First-principles data

When the intermediate in the aqueous cleavage of the Ge-Si bond of GeH(SiH3)2-SiH3 (a cluster model of SiGe) by OH⁻ with N(CH3)4⁺ (3 further explicit waters, etchant at 1 mol/L, its parts already together, direct path with no adduct; at this point: with the bond broken and a new group on the center) is calculated with B3LYP-D4/C-PCM, the length of the Ge–Si bond to the leaving group is 4.211 Å, the d(Ge–O) of the new bond is 1.843 Å and the angle between the newly bound group and the leaving group at the reaction center is 48 degrees.